Computed values

- Sr3CrN3 [P63/m], (0001) surface, 5.3 Å film: r2SCAN (remark: doubtful) ionization energy 2.27 eV
- SnZnBeGeP4 [I-4], (100) facet, 13.5 Å film: r2SCAN calculated smallest direct gap 0.324 eV
- NiS (nickel monosulfide) [Fm-3m]: LDA density of states within about 0.2 eV of the Fermi level 0.651 states/eV per atom, mean Fermi velocity 7.000 10⁵ m/s
- In3P2As [P3m1], (11-20) facet, 4.3 Å film: r2SCAN+D3(BJ) electron affinity 3.49 eV
- GeSb2S2Te2, neutral tellurium on the sulfur site (Te_S) (3-fold site) in a sheet, 28-atom cell: PBE+D3(BJ) (remark: doubtful) ionization energy 5.20 eV
- InLi [Pm-3m], (110) facet, 18.9 Å film: r2SCAN surface energy 0.42 J/m2
- ordered Sn0.5Ge0.5O2 [P2_1/c], (001) facet, 5.0 Å film: SevenNet-l3i5 (machine-learned potential) surface energy 1.02 J/m2
- Ca6Ge2SO [Fm-3m]: PBE elastic Debye temperature 383.0 K
- orthorhombic-II zirconium oxide, (001) facet, 12.9 Å film: SevenNet-0 (machine-learned potential) surface energy 0.86 J/m2; vs experiment: ZrO2 (phase not stated): mean surface energy 0.6 J/m²
- Ga4Te3SSe2 [P1]: PBEsol mean electron effective mass 0.22 m_e
- pyrite-type cobalt diselenide, (001) facet, 5.8 Å film: PBE net magnetic moment 0.33 μB/atom
- MgZrO3 (magnesium zirconium trioxide) [R-3]: PBEsol calculated band gap 4.49 eV